| compound | symmetry | method | states at the Fermi level per eV per atom of its element (Sr 4d) | states at the Fermi level per eV per atom of its element (Rh 4d) | states at the Fermi level per eV per atom of its element (As 4s) | states at the Fermi level per eV per atom of its element (As 4p) |
|---|---|---|---|---|---|---|
| SrRh₄As₁₂ | Im3̄, No. 204 | DFT-r2SCAN | 0.26 | 0.73 | 0.13 | 0.32 |